DFT results

compound & symmetry & method & remark & formation energy per atom [eV per atom] \\
\hline
hexagonal ordered W₀.₇₅Mo₀.₂₅N & P-6m2, No. 187 & SOGGA11 & - & -0.2 \\
CsClF6 & R-3 & DFT (LDA) & - & -1.6 \\
orthorhombic Zn₂CdMgO₄ & Cmmm, No. 65 & DFT-HSE06 & - & -1.6 \\
NiAgCu2 & P4mm & DFT-HSE06 & doubtful: it includes the strain energy of another functional's geometry & 0.2 \\
cubic SnCoFeCr & F-43m, No. 216 & DFT-PBEsol & doubtful & 0.2 \\
tetragonal RuRh₂Ta & P4/mmm, No. 123 & PET-OMat-S (machine-learned potential) & - & -0.5 \\
chalcopyrite silver indium disulfide & I-42d, No. 122 & DFT-HSE06 & - & -0.5 \\
cubic K₂CsAs & Fm-3m, No. 225 & DFT-r2SCAN & - & -0.4 \\